{"compound": "B19 TiPt", "space_group": "Pmma", "system": "+4.5% uniaxial strain along [010], other dimensions held", "method": "MEAM (force field)", "total energy per atom referenced to zero strain [meV/atom]": 21.42, "uniaxial stress (+ tensile, − compressive) [GPa]": 8.963}
{"compound": "rhombohedral HgZn₃S₃Te", "space_group": "#160", "system": "(0001) biaxial strain, ε = +1.6%", "method": "PET-MAD-S 1.6 (machine-learned potential)", "total energy per atom referenced to zero strain [meV/atom]": 3.574, "average in-plane stress (σxx + σyy)/2 (tensile > 0) [GPa]": 1.542}
{"compound": "α-TiAu", "system": "(001) biaxial strain, ε = -2%", "method": "r²SCAN", "remark": "doubtful", "total energy per atom referenced to zero strain [meV/atom]": 6.676}
{"compound": "Y4Au4SiGe3", "space_group": "Cm", "system": "-1.2% biaxial strain in the (010) plane", "method": "MACE-MPA-0 (machine-learned potential)", "total energy per atom referenced to zero strain [meV/atom]": 2.698, "average in-plane stress (σxx + σyy)/2 (tensile > 0) [GPa]": -1.734}
{"compound": "tetragonal ZrSnSi₂O₈", "space_group": "#82", "system": "+3% biaxial strain parallel to (001), zero out-of-plane strain", "method": "MS-B86bl", "total energy per atom referenced to zero strain [meV/atom]": 28.72, "average in-plane stress (σxx + σyy)/2 (tensile > 0) [GPa]": 15.20}
{"compound": "CrRuIrGa", "space_group": "R3m", "system": "+1% uniaxial strain along [1-100]", "method": "PET-OMat-S (machine-learned potential)", "total energy per atom referenced to zero strain [meV/atom]": 1.229, "uniaxial stress (+ tensile, − compressive) [GPa]": 2.871}
{"compound": "cubic RhGa", "space_group": "#198", "system": "(001) biaxial strain, ε = -2%", "method": "PBEsol", "total energy per atom referenced to zero strain [meV/atom]": 11.77, "average in-plane stress (σxx + σyy)/2 (tensile > 0) [GPa]": -6.643}
{"compound": "tetragonal Mg₅Zr₃", "space_group": "#139", "system": "(001) biaxial strain, ε = -3%", "method": "EAM (force field)", "total energy per atom referenced to zero strain [meV/atom]": 17.59, "average in-plane stress (σxx + σyy)/2 (tensile > 0) [GPa]": -4.696}
{"compound": "rhombohedral In₄Al₃NAs₆", "space_group": "#160", "system": "(0001) biaxial strain, ε = +3%", "method": "r²SCAN", "total energy per atom referenced to zero strain [meV/atom]": 18.30, "average in-plane stress (σxx + σyy)/2 (tensile > 0) [GPa]": 3.921}
{"compound": "MoAu5", "space_group": "P-62m", "system": "+2% biaxial strain in the (0001) plane", "method": "EAM (force field)", "total energy per atom referenced to zero strain [meV/atom]": 8.168, "average in-plane stress (σxx + σyy)/2 (tensile > 0) [GPa]": 3.613}
{"compound": "monoclinic Al₂Ga₃N₃As₂", "space_group": "#5", "system": "(001) biaxial strain, ε = +3%", "method": "PBEsol", "total energy per atom referenced to zero strain [meV/atom]": 16.71, "average in-plane stress (σxx + σyy)/2 (tensile > 0) [GPa]": 5.962}
{"compound": "trigonal Cd₃SSe₂", "space_group": "#156", "system": "uniaxial strain ∥ [0001]: +2.4%", "method": "SevenNet-l3i5+D3(BJ) (machine-learned potential)", "total energy per atom referenced to zero strain [meV/atom]": 2.728, "uniaxial stress (+ tensile, − compressive) [GPa]": 1.354}